First-principles data

Task: estimate the LDA result for the (101) surface of Hf2Ge in I4/mcm (4.1 Å film).
Answer: vacuum work function 3.75 eV